{"formula": "the product complex of the gas-phase ligand exchange Mo(N(CH3)2)4 + Al(CH3)3 → Mo(N(CH3)2)3(CH3) + Al(N(CH3)2)(CH3)2", "case": "singlet", "xc": "ωB97X-V", "remark": "spin-contaminated", "length of the additional N-Al bond between the two reactants [Å]": 1.95, "order of the additional nitrogen-aluminum bond between the two reacting species from Mayer analysis": 0.54, "Hirshfeld fragment charge (first reactant) [e]": 0.23, "absolute net spin density on the first-reactant fragment": 0.01}